Task: estimate the r2SCAN+U result for Gd and Ni on each other's sites in GdNiO3 (Pnma) (charge: 0).
Answer: energy to exchange two nearby atoms 3.50 eV

Task: estimate the r2SCAN with HSE06 band edges result for the F_O defect in zircon-type ZrSiO4 (at the chemical potential limit most favorable to the defect).
Answer: formation energy with Fermi level at valence band top (charge +1) -3.30 eV, formation energy with Fermi level at valence band top (charge 0) 1.97 eV and formation energy with Fermi level at valence band top (charge -1) 7.49 eV

Q: What does r2SCAN with HSE06 band edges give for the H_i defect in Cs2ZrF6 (P-3m1) (at the chemical potential limit most favorable to the defect)?
A: The formation energy with Fermi level in mid gap is 0.71 eV.

Task: estimate the r2SCAN result for sodium interstitial migration in Si2N2O (orthorhombic, charge state +1) (remark: this method missed its lab check).
Answer: migration barrier (along [0 0 1]) 0.52 eV

Task: estimate the r2SCAN result for boron interstitial migration in Si (Fd-3m) (diamond-cubic, charge state -1).
Answer: migration barrier (in all three dimensions) 0.56 eV

Task: estimate the r2SCAN result for Be_B-V_N in cubic BN (remark: Be_B–v_N(-2) has rearranged away from the named sites).
Answer: transition level above valence band (-1/-2) 4.83 eV

Task: estimate the PBE0 result for Zr_In-V_O in bixbyite In2O3.
Answer: transition level above valence band (+3/+2) 2.72 eV and transition level above valence band (+2/+1) 2.75 eV

Q: What does r2SCAN with HSE06 band edges give for F on O's site in O3-NaRhO2 (R-3m) (in the growth that favours it most)?
A: The formation energy with Fermi level at valence band top (charge +1) is 0.52 eV, the formation energy with Fermi level at valence band top (charge 0) is 2.32 eV and the formation energy with Fermi level at valence band top (charge -1) is 4.62 eV.

Q: What does HSE06 give for O vacancy in orthorhombic LaYO3 (Pnma) (site 8d at 0.19 0.57 0.69) (remark: further charges may be stable)?
A: The emission width at 300 K (hole capture at charge +1) is 0.59 eV.

Q: What does r2SCAN give for Y4GeO8 (010) (Pnma) (terminated by O over O, Y and Y2GeO4)?
A: The outer atoms move out from slab middle (O) is -0.95 Å.

Task: estimate the PBE0 result for La on Ca's site next to a vacancy of Ca in CaF2 (Fm-3m) (remark: the host may rearrange around La_Ca–v_Ca(+1); the host may rearrange around v_Ca(0)).
Answer: binding energy (positive if they attract) (La_Ca(+1) + v_Ca(0) → La_Ca–v_Ca(+1)) 0.38 eV

Task: estimate the r2SCAN+rVV10 result for a self-trapped hole in LiTlHPO3 (C2).
Answer: trapping energy 0.78 eV, level above valence band 2.13 eV, distortion energy 1.35 eV and hopping barrier 0.33 eV

Q: What does r2SCAN+rVV10 give for Ba3TeS2 (10-11) (P-3m1) (terminated by half a layer of Ba over S, Ba and Te)?
A: The surface energy is 0.6 J/m2.

Task: estimate the HSE06 result for the (101) surface of HfTiO4 (I-4m2) (ending in O over Hf, from the bulk band edges).
Answer: electron affinity 3.2 eV

Q: What does r2SCAN give for CaIr2O6 (110) (Pnma) (terminated by O over O, O and O)?
A: The tensile surface stress averaged over directions is -0.1 N/m.

Q: What does r2SCAN with HSE06 band edges give for P vacancy in Ga3AlP4 (I-42m) (remark: further charges may be stable)?
A: The transition level above valence band (+3/+1) is 0.16 eV, the transition level below conduction band (+3/+1) is 2.13 eV, the transition level above valence band (+1/0) is 1.29 eV, the transition level below conduction band (+1/0) is 0.99 eV, the transition level above valence band (0/-1) is 1.31 eV and the transition level below conduction band (0/-1) is 0.98 eV.